Simulation summary

near-interface O vacancy in Al2O3/GaN(0001) (a-Al2O3/GaN(0001) Ga-face, interface 1, 4.8 Å into the a-Al2O3) was studied in TASK (remark: one site in one model; a lower state of another sort isn't counted; a lower structure may be missing; the same calculation in HSE06 missed its lab check), where its Fermi level position above the GaN VBM where the stable charge state changes between +2 and 0 equals 1.43 eV.